DFT-r2SCAN run on CaLa4Cu6S10 (P-1) finished: shear modulus = 39.1 GPa, Young's modulus = 100 GPa, Poisson ratio = 0.28, density = 5.16 g/cm³, hydrostatic bulk modulus = 75.5 GPa, universal anisotropy index = 0.27